Calculated properties

When a substitutional selenium impurity at the nitrogen site in monoclinic Al7 In1 N8 (Cm) (ordered alloy, Wyckoff position 2a, coordinated by 4 Al at an average distance of 1.94 Å, chemical potentials referenced to the elemental phases) is calculated with r²SCAN with HSE06 band edges (remark: not converged with the cell's size; not checked against measurements), the ΔHf (EF = E_VBM + Eg/2) is 2.05 eV and the stable charge state q at midgap EF is 1 e. When Zr-substituted perovskite PbTiO₃ (6 Zr on Ti sites per 8 formula units) (one SQS supercell, zero stress, Cc symmetry, apc ≤ bpc ≤ cpc) is calculated with GGA-PBEsol (remark: the same calculation in PBEsol on the r2SCAN+rVV10 structure missed its lab check), the optical dielectric constant along the a axis is 6.55, the bb component of the electronic dielectric tensor is 6.55 and the optical-frequency dielectric constant for E ∥ c is 6.43. We ran r²SCAN on Sn diffusion along the Cu(111)/Ti(0001) coincidence interface (CSL-type match of 4:3 surface cells, in-plane rotation 30°, Ti strain -0.6% and -0.6%) (remark: this method missed its lab check; an idealized interface; may depend on the cell's width) and found that its Em(Sn_Cu–V_Cu) along [1̄01] is 0.91 eV and its Em(Sn_Cu–V_Cu) along [12̄1] is 0.91 eV. We ran RPBE on rescaled r²SCAN geometries on an added helium atom in amorphous Ta₂N (individual cell, highest-lying saddle on the easiest path for long-range transport, Ta at 1.82, 2.05, 2.19 Å, zero-point vibrational energy omitted) (remark: not checked against measurements; a most stable site has a host atom moved to another place, and a lower one may have been missed; one hop may have a higher saddle; for H in metallic glasses such barriers are mostly above the measured ones; a learned potential made the glass) and found that its energy barrier to diffusion E_diff is 2.71 eV. When an O-site vacancy defect within a 180° ferroelectric domain wall lying in the (112̄0) plane of wurtzite ZnO (armchair inversion domain boundary, charge state 0, one defect per 116 Å² of wall area) is calculated with LDA on r²SCAN+rVV10 geometries (remark: not checked against measurements), the binding energy of the defect to the domain wall, positive for attraction is 0.107 eV and the magnitude of the defect energy difference between the two domains is 0.000 eV. When an O atom (neighbours Ga at 1.84 Å (which has 4 O), Ga at 1.97 Å (5 O), In at 2.09 Å (6 O)) in amorphous indium gallium zinc oxide with an atomic ratio of In:Ga:Zn = 2:3:1 (pristine structure from quench run 8, 1 eV line broadening, absolute energy scale set by the measured peak of ZnO) is calculated with r²SCAN with a full core hole (remark: such values missed their lab check; a learned potential made the glass), the oxygen K-edge XAS onset (0.25 Mb cross-section threshold) is 532.34 eV, the O K-edge XAS centroid (528–548 eV) is 538.41 eV, the 1st peak energy in O K-XANES (of 3 peaks) is 534.5 eV, the O K-edge XAS peak position (peak 2 of 3) is 536.5 eV and the E_peak (O K-edge absorption, peak 3 of 3) is 538.9 eV. When a missing phosphorus atom next to a substitutional selenium impurity at the phosphorus site in cubic InP (F4̄3m) (charge +1, spin 1/2, about C1 symmetry, nucleus: In with 4 P at 2.55 to 2.57 Å, 8.4 Å from the atom with the most spin) is calculated with HSE (remark: this charge is never the stable one; the isotropic part lacks core polarization), the ¹¹⁵In isotropic hyperfine constant is 110 MHz and the anisotropic ¹¹⁵In hyperfine interaction constant b (A∥ = a + 2b) is 6.93 MHz. We ran a mean-field microkinetic model on RPBE//rev-vdW-DF2 (worse than guessing on published processes) on thermal (plasma-free) ALD of Mo on Mo(321), MoO₂I₂ + Si₂H₆ chemistry (doses: 10 Pa for 2 s then 100 Pa for 10 s, with 5 s purges) (remark: this model missed its lab check; every site acts as a step edge in the model; some by-products' volatility is assumed; saturation is unsure, as dense layers rebuild the surface; no growth of Mo, with solid SiO2 favoured; that may be false, as this functional puts deposition too far uphill) and found that its net per-cycle Mo growth at 400 °C is 0.0062 atoms/nm². We ran HSE on Mg on Si's site next to interstitial Cu in α-quartz SiO2 (P3221) (charge +2, spin 3/2, about C1 symmetry, nucleus: Mg with 4 O at 1.91 to 1.95 Å, part of the defect, 1.95 Å from the atom with the most spin) and found that its spin density integrated over the atom's Voronoi cell is -0.001 electrons, its PAW-sphere s spin population of the atom is -0.004 electrons and its atomic p spin population ρp (PAW sphere) is -0.003 electrons. We ran CCSD(T)//ωB97X-D3(BJ) on the gas-phase ligand exchange WH3Cl2 + AlH3 → WH4Cl + AlH2Cl (remark: not checked against measurements; one step's saddle wasn't found in DFT; part of the path wasn't followed, so the barrier may be higher; strong spin-orbit coupling is left out; its basis overbinds saddles with such heavy atoms, so the barrier is probably too low) and found that its enthalpy of TS 1 of 2 at 298 K relative to the separated reactants, doublet surface is -139.2 kJ/mol. We ran PBEsol (partly with r²SCAN force constants) + T-matrix and Boltzmann transport on molybdenum in an interstitial position in zincblende BN (electrically neutral) (remark: the same calculation in r2SCAN missed its lab check; from a small supercell, whose images affect the defect strongly) and found that its number density of defects degrading the 300 K lattice thermal conductivity by 10% is 1e+18 cm⁻³ and its number density of defects degrading the 300 K lattice thermal conductivity by 50% is 1.5e+19 cm⁻³. When the gas-phase formation of MoOClI₃ and HCl from MoOCl₂I₂ and HI by protonolysis is calculated with r²SCAN-D4//ωB97X-D3(BJ) (remark: the same calculation in ωB97M-V missed its lab check on transition metals' reaction enthalpies), the ΔrH(298 K) is -3.1 kJ/mol. When monoclinic Ni3 Sn4 (C2/m) (single-crystalline, (001) top surface, I ∥ [010], specularity parameter p = 0 at all surfaces) is calculated with r²SCAN + a Boltzmann size-effect model (remark: not checked against measurements; its bulk resistivity comes from a calculation that missed its lab check), the ρ_film (5 nm, 295 K) is 18.3 uOhm cm, the ρ_film (10 nm, 295 K) is 13.8 uOhm cm and the ρ_film (20 nm, 295 K) is 11.4 uOhm cm. When the Rh(CH₂CHCHCH)/Rh(100) adsorption system is calculated with rev-vdW-DF2, the shortest Rh(adsorbate)–Rh(surface) bond length is 2.50 Å, the shortest interfacial C–Rh bond, adsorbate C to surface Rh is 2.04 Å, the longest carbon-carbon bond length in the adsorbate is 1.47 Å and the longest Rh-C bond length in the adsorbate is 2.31 Å. When interstitial O in a-InGaZnO₄ at a reduced density of 5.53 g/cm³ (where, in charge state 0, a peroxide bond joins an O lying 1.96 Å from Zn and 2.13 Å from In to an O lying 2.18, 2.24 and 2.33 Å from three In atoms, EF at the conduction band bottom, referenced to half the energy of O₂) is calculated with HISS (remark: a learned potential made the glass; not checked against measurements, and a related check on crystals missed; one site in one model; includes a lasting rearrangement of the glass), the energy required to form the defect in charge state -2 is -2.19 eV. We ran harmonic transition-state theory on rev-vdW-DF2 on Al(CH₃)₃F(ads) → Al(CH₃)₃(ads) + F(ads) on RuAl(110) with mixed Al/Ru termination (remark: this method missed its lab check on barriers; only an estimate, as no saddle converged) and found that its log10 of the reverse rate constant in s⁻¹ at 300 °C, per site at unit coverages is 9.0. We ran GGA-PBEsol on CdSe (P63mc) (wurtzite structure, in tension along [2-1-10], other stresses relaxed) (remark: the same calculation in r2SCAN missed its lab check) and found that its ideal tensile strength (ITS, first local maximum in true stress) is 5.08 GPa. We ran ωB97M-V/SMD//B3LYP-D4 on the fourth intermediate in the aqueous cleavage of the Si-N bond of Si(NHSiH3)(NH2)2-NHSiH3 (a cluster model of silicon nitride) by HF2⁻ with NH4⁺ (3 further explicit waters, etchant at 1 mol/L, its parts already together, associative path; at this point: adduct) and found that its Si-N Wiberg bond order (bond to the leaving group) is 0.49, its IAO-derived charge of the silicon center is 1.80 e and its intrinsic atomic orbital (IAO) charge of the departing nitrogen is -0.98 e. We ran rev-vdW-DF2 on Ru(acac)3 adsorbed on Ru(10-15) precovered with 5.9 Si per nm² (1.69 nm² cell, acac: acetylacetonate) and found that its Bader charge on the adsorbate (net) is -1.19 e, its work-function difference between the surface with and without the adsorbate is -1.29 eV and its highest harmonic wavenumber of the adsorbate is 3100 cm-1. When hydrogen in an interstitial position next to a substitutional magnesium impurity at the titanium site in rutile TiO₂ (P4₂/mnm) (charge -1, C1 symmetry, local vibrational mode: the highest of 2, mainly a stretch of O-H) is calculated with r²SCAN (remark: the perfect host has unstable modes in r2SCAN), the fraction of the mode's kinetic energy localized on the defect's H atom is 0.94, the modal KE fraction (O neighbour, 0.97 Å from defect H) is 0.06 and the inclination to the c axis of the motion of the hydrogen atom in the defect is 89 °. When Re on Zn's site in Zn2SnO4 (P4122) (on the 4a site with 6 O neighbours at a mean 2.13 Å) is calculated with r²SCAN with HSE06 band edges (remark: spin-orbit coupling matters here, and is left out; less sure for a partly filled d or f shell; an unsure finite-size correction; the host's gap may be too narrow), the (+4/+3) transition level above the valence band is 0.62 eV, the (+4/+3) transition level below the conduction band is 2.65 eV, the (+3/+2) triple donor level above the valence band is 1.11 eV and the (+3/+2) triple donor level below the conduction band is 2.16 eV. When gaseous AlMe(NCO) (name: (isocyanato)(methyl)aluminium) is calculated with binary-encounter-Bethe (BEB) theory on G0W0 levels//ωB97X-D3(BJ) (remark: not checked against measurements), the ⟨σ_ion v⟩ for Maxwellian electrons at kT_e = 2 eV is 4.2e-16 m³/s, the ⟨σ_ion v⟩ for Maxwellian electrons at kT_e = 3 eV is 2.8e-15 m³/s, the ⟨σ_ion v⟩ for Maxwellian electrons at kT_e = 5 eV is 1.6e-14 m³/s and the ⟨σ_ion v⟩ for Maxwellian electrons at kT_e = 10 eV is 7.9e-14 m³/s. When nitrogen in an interstitial position in baddeleyite (ZrO₂) (net magnetization 1 μB (q = 0), 0 μB (q = -1), metastable geometry for q = 0) is calculated with r²SCAN + one-dimensional multiphonon theory with HSE06 coupling (remark: one charge is never the lowest (negative U); depends on where the coupling is taken; such values missed their lab check badly, and real capture can be far faster), the direct multiphonon electron capture cross-section at 300 K, charge state 0 is 2e-19 cm². We ran DFT-LDA on antipolar orthorhombic (Pbca) HfO2 with Eu on 6.25% of the cation sites and compensating vacancies on 1.56% of the O sites (stress-free, one quasi-random Hf30Eu2O63 cell) (remark: not checked against measurements) and found that its min(apc, bpc, cpc) is 4.986 Å, its pseudocubic lattice parameter bpc, with apc ≤ bpc ≤ cpc is 5.030 Å and its longest pseudocubic lattice parameter is 5.194 Å.